Calculated properties

- 4H SiC(11-20)/α-B6O(01-12): r2SCAN+rVV10 work of separation 4.11 J/m², shortest distance across 1.59 Å, interface dipole 0.267 eV
- LuBN2 (R-3c, no. 167): DFT-r2SCAN formation energy -1.64 eV/atom
- hexagonal Ti(0001)/rock-salt KI(100): r2SCAN+rVV10 shortest distance across 2.99 Å, interface dipole 2.69 eV
- tetragonal FeNi(001)/cubic KTaO3(100): r2SCAN+rVV10 shortest distance across 1.96 Å, interface dipole 2.38 eV